Simulation summary

DFT-PBEsol predicts that a Se substitutional on vanadium in calcium metavanadate (space group C2/m) (1 out of 6) has a cell parameter a of 10.57 angstrom, a lattice parameter b of 3.635 angstrom, a cell length c of 7.196 angstrom, a doped-site bond distance d_avg, averaged over the 5 nearest neighbours of 1.883 angstrom and an atomic volume change ΔΩ/Ω_0 of 0.501 %.
PBEsol+DMFT gives a (10-10)-oriented slab of Mn2AlO6 (about 8 Å thick, orientation given in the ordered crystal's axes, with zinc in place of the outermost manganese) a largest persistent d-electron local moment in the paramagnet of 1.988 Bohr magnetons, a largest instantaneous d-shell magnetic moment of 2.542 Bohr magnetons and a QP mass enhancement of 3.349.